Computed values

With r2SCAN on r2SCAN+rVV10 geometries, we obtain for a surface Hf atom (bonded to 6 O and H; 1.6 Å below the adsorbate-free surface's top heavy atom; one of 2 alike) beside intact adsorbed Si2H6 on hydroxylated (-111) surface of monoclinic HfO2 with 2.3 terminal and 2.3 bridging OH groups per nm² (coverage 0.76 per nm²) a ground-state q_Bader(Hf) of 2.60 e and a final-state Bader charge of Hf, including the core-hole charge of 2.69 e. With r²SCAN, we obtain for F on O's site next to Si on Hf's site in HfZrO4 (space group Pc) (polar orthorhombic phase, Hf and Zr in alternate (001) planes, charge -1, on the O site with 2 Hf at 2.13 to 2.25 Å and 2 Zr at 2.13 to 2.26 Å, atom: Hf with 6 O at 2.06 to 2.20 Å and 1 F at 2.10 Å, 2.1 Å from the defect) a Hf Bader charge q (ground state) of 2.66 e and a Hf Bader charge variation ΔQ with respect to the perfect lattice of 0.00 e.